{"compound": "Y2RhNiAl (100) surface", "space_group": "Imm2", "system": "film 4.1 angstroms in thickness", "method": "HSE06", "remark": "doubtful", "average DOS within approximately ±0.2 eV of the Fermi level [states/eV per atom]": 0.539}
{"compound": "Pt3Zn2", "system": "(0001) film, about 11 Å thick ({111} on the underlying cubic axes), with Rh for the outermost Pt", "method": "r²SCAN", "average DOS within approximately ±0.2 eV of the Fermi level [states/eV per atom]": 0.839}
{"compound": "Ta4Nb (001) surface", "space_group": "I4/m", "system": "film 6.6 angstroms in thickness", "method": "HISS", "average DOS within approximately ±0.2 eV of the Fermi level [states/eV per atom]": 0.769}
{"compound": "AuSb2S2", "space_group": "P2_1/m", "method": "HISS", "average DOS within approximately ±0.2 eV of the Fermi level [states/eV per atom]": 0.139}